We ran HSE on La on Hf's site in HfO2 (space group Pca21) (charge 0, spin 1/2, about C1 symmetry, nucleus: O with 1 O at 2.08 Å and 4 Hf at 2.19 to 2.32 Å, 2.08 Å from the atom with the most spin) (remark: a lower, rearranged state exists; the electron may be partly the host's own) and found that its ¹⁷O HFC principal value A$_{ii}$ (lowest in magnitude) is -5.97 MHz, its ¹⁷O A-tensor eigenvalue of intermediate magnitude is -6.37 MHz, its largest-magnitude principal value of the ¹⁷O hyperfine tensor is -200 MHz and its A$_{iso}$^core(¹⁷O) is 55.3 MHz. When technetium replacing zinc in wurtzite zinc oxide (space group P6₃mc, No. 186) (charge +1, spin 2, about Cs symmetry, nucleus: O with 3 Zn at 1.99 to 2.01 Å and 1 Tc at 2.10 Å, 2.1 Å from the atom with the most spin) is calculated with HSE, the ¹⁷O HFC principal value A$_{ii}$ (lowest in magnitude) is -0.58 MHz, the ¹⁷O A-tensor eigenvalue of intermediate magnitude is -1.63 MHz, the largest-magnitude principal value of the ¹⁷O hyperfine tensor is 3.31 MHz and the A$_{iso}$^core(¹⁷O) is 0.46 MHz. We ran HSE on Sc on La's site in hexagonal La2O3 (space group P-3m1) (charge +1, spin 1/2, about Cs symmetry, nucleus: O with 1 Sc at 2.01 Å and 3 La at 2.45 to 2.62 Å, 3.01 Å from the atom with the most spin, mean of 2 alike) and found that its ¹⁷O HFC principal value A$_{ii}$ (lowest in magnitude) is 1.71 MHz, its ¹⁷O A-tensor eigenvalue of intermediate magnitude is 1.90 MHz, its largest-magnitude principal value of the ¹⁷O hyperfine tensor is -20.8 MHz and its A$_{iso}$^core(¹⁷O) is 6.43 MHz. We ran HSE on the O–O complex (O$_{\mathrm{i}}$–O$_{\mathrm{i}}$) in cubic Y$_{2}$O$_{3}$ (charge +1, spin 1/2, about C1 symmetry, nucleus: O with 1 O at 1.32 Å and 2 Y at 2.30 to 2.32 Å, part of the defect and with the most spin) and found that its ¹⁷O HFC principal value A$_{ii}$ (lowest in magnitude) is 47.6 MHz, its ¹⁷O A-tensor eigenvalue of intermediate magnitude is 49.8 MHz, its largest-magnitude principal value of the ¹⁷O hyperfine tensor is -241 MHz and its A$_{iso}$^core(¹⁷O) is 80.2 MHz.